Calculations on orthorhombic VOCl2 [Ama2] with r²SCAN+U yield a D_calc of 2.88 g/cm^3 and an energy above the lowest-energy combination of other phases of 23 meV per atom. As measured, VOCl2 (Immm) has a density of 2.88 g/cm³ (293 K, pycnometry).
Calculations on triclinic BeB3P3O13 [P1] with DD-r²SCANH yield a lowest direct band-to-band transition energy minus band gap in DD-r2SCANH of 0.12 eV.
Calculations on CdSnSeBr2 [Cmcm] with DFT-r2SCAN yield an electronic contribution to the dielectric constant from r2SCAN of 6.08.
With DFT-r2SCAN, we obtain for hexagonal Mn2Fe2SiP [P-6] a ΔHf of -0.46 eV atom⁻¹.
Calculations on rhombohedral Ba3Er4O9 [R3] with DFT-r2SCAN yield a D_calc of 7.69 g/cm^3 and an energy above the lowest-energy combination of other phases of -1 meV per atom.
Calculations on monoclinic KBiClF6 [Cm] with DFT-HSE06 yield a computed E_gap of 2.73 eV.
Calculations on monoclinic Na2Ga3H11 [Pm] with DFT-r2SCAN yield a bulk modulus K of 9 GPa.
With r²SCAN+D4, we obtain for rhombohedral Ge2SbTe2 [R3m] a total magnetic moment per atom of 0.00 Bohr magnetons per atom.